[DFT (r2SCAN)] AlSb (Pa-3), carriers: holes, per-atom: 0.05: r2SCAN Tc for p-type doping of 0.05 holes per atom = 0.0 K, Tc (anisotropic, r2SCAN, 0.05 holes/atom) = 0.0 K, λ (r2SCAN, 0.05 holes/atom) = 0.21, ω_log (r2SCAN, 0.05 holes/atom) = 14.6 meV
[DFT (r2SCAN)] Li2Sn2Te3 (R-3m), carriers: holes, per-atom: 0.05: r2SCAN Tc for p-type doping of 0.05 holes per atom = 3.3 K, Tc (anisotropic, r2SCAN, 0.05 holes/atom) = 3.5 K, λ (r2SCAN, 0.05 holes/atom) = 0.74, ω_log (r2SCAN, 0.05 holes/atom) = 7.8 meV
[DFT (r2SCAN)] Ba4AgHgSnSb (R3m), carriers: holes, per-atom: 0.05: r2SCAN Tc for p-type doping of 0.05 holes per atom = 0.0 K, Tc (anisotropic, r2SCAN, 0.05 holes/atom) = 0.0 K, λ (r2SCAN, 0.05 holes/atom) = 0.33, ω_log (r2SCAN, 0.05 holes/atom) = 6.4 meV
[DFT (r2SCAN)] MgSn3Te4 (R3m), carriers: holes, per-atom: 0.05: r2SCAN Tc for p-type doping of 0.05 holes per atom = 0.4 K, Tc (anisotropic, r2SCAN, 0.05 holes/atom) = 0.4 K, λ (r2SCAN, 0.05 holes/atom) = 0.41, ω_log (r2SCAN, 0.05 holes/atom) = 7.4 meV
[DFT (r2SCAN)] IrAsTe (P213), carriers: holes, per-atom: 0.05: r2SCAN Tc for p-type doping of 0.05 holes per atom = 2.4 K, Tc (anisotropic, r2SCAN, 0.05 holes/atom) = 2.5 K, λ (r2SCAN, 0.05 holes/atom) = 0.49, ω_log (r2SCAN, 0.05 holes/atom) = 19.3 meV
[DFT (r2SCAN)] aluminum phosphide (P42/mnm), carriers: holes, per-atom: 0.05: r2SCAN Tc for p-type doping of 0.05 holes per atom = 0.1 K, Tc (anisotropic, r2SCAN, 0.05 holes/atom) = 0.2 K, λ (r2SCAN, 0.05 holes/atom) = 0.31, ω_log (r2SCAN, 0.05 holes/atom) = 23.7 meV
[DFT (r2SCAN)] GaP2 (Cmc21), carriers: holes, per-atom: 0.05: r2SCAN Tc for p-type doping of 0.05 holes per atom = 0.0 K, Tc (anisotropic, r2SCAN, 0.05 holes/atom) = 0.0 K, λ (r2SCAN, 0.05 holes/atom) = 0.24, ω_log (r2SCAN, 0.05 holes/atom) = 19.9 meV
[DFT (r2SCAN)] MgSb2Te4 (R-3m), carriers: holes, per-atom: 0.05: r2SCAN Tc for p-type doping of 0.05 holes per atom = 0.0 K, Tc (anisotropic, r2SCAN, 0.05 holes/atom) = 0.1 K, λ (r2SCAN, 0.05 holes/atom) = 0.33, ω_log (r2SCAN, 0.05 holes/atom) = 9.1 meV
[DFT (r2SCAN)] α-silver gallium oxide, carriers: holes, per-atom: 0.05: r2SCAN Tc for p-type doping of 0.05 holes per atom = 0.0 K, Tc (anisotropic, r2SCAN, 0.05 holes/atom) = 0.0 K, λ (r2SCAN, 0.05 holes/atom) = 0.24, ω_log (r2SCAN, 0.05 holes/atom) = 33.4 meV
[DFT (r2SCAN)] Hg3SeS2 (C2), carriers: holes, per-atom: 0.05: r2SCAN Tc for p-type doping of 0.05 holes per atom = 0.0 K, Tc (anisotropic, r2SCAN, 0.05 holes/atom) = 0.0 K, λ (r2SCAN, 0.05 holes/atom) = 0.18, ω_log (r2SCAN, 0.05 holes/atom) = 5.2 meV
[DFT (r2SCAN)] pyrite-type CdSe2, carriers: holes, per-atom: 0.05: r2SCAN Tc for p-type doping of 0.05 holes per atom = 0.0 K, Tc (anisotropic, r2SCAN, 0.05 holes/atom) = 0.0 K, λ (r2SCAN, 0.05 holes/atom) = 0.15, ω_log (r2SCAN, 0.05 holes/atom) = 12.3 meV
[DFT (r2SCAN)] PtSbAs (P213), carriers: holes, per-atom: 0.05: r2SCAN Tc for p-type doping of 0.05 holes per atom = 0.0 K, Tc (anisotropic, r2SCAN, 0.05 holes/atom) = 0.0 K, λ (r2SCAN, 0.05 holes/atom) = 0.31, ω_log (r2SCAN, 0.05 holes/atom) = 16.5 meV